{"compound": "AlAs", "space_group": "F-43m", "system": "Al primary knock-on atom (PKA), 4 As nearest neighbours, 144-atom supercell, 0 K", "method": "r²SCAN molecular dynamics", "remark": "not checked against measurements", "average threshold displacement energy for any permanent damage, averaged over 6 random recoil directions [eV]": 16.1, "lowest threshold displacement energy for any lasting damage, of 10 directions tried [eV]": 8.69, "mean threshold displacement energy for a Frenkel pair, not necessarily of the struck atom, over 6 random directions [eV]": 16.1, "minimum threshold displacement energy, TDE, to create a Frenkel pair (struck atom or another) over 10 recoil directions [eV]": 8.69}